Computed values

Within PBEsol, ZrSi3C4 (space group Amm2) (remark: without LO-TO splitting) is found to have a highest-frequency Γ mode without LO–TO splitting of 825 1/cm.
CuMn2Se4 (space group Fd-3m) (spins up-up-down-down) was studied in OFR2, where its net magnetization equals 0.00 Bohr magnetons per atom.
PbPtO4 (space group I4_1md) was studied in SCAN, where its average electron effective mass equals 0.34 mₑ.
Li2YScS4 (space group P2/m) (on the lattice of Li2YScSe4) was studied in LMBJ, where its calculated minimum direct band gap equals 2.732 eV.